Calculated properties

DFT (r2SCAN) gives a complex of an O monovacancy and substitutional N on the O site in rhombohedral perovskite LaAlO3 (charge-state-specific ground-state geometry) (remark: rough, as the host's stress is far from linear; its two charges lie on unlike sites or axes; not checked against measurements) a pressure coefficient of the (+1/0) charge transition level with respect to the valence band edge of -1 meV/GPa and a ∂(E_CBM − ε(+1/0))/∂P of -5 meV/GPa.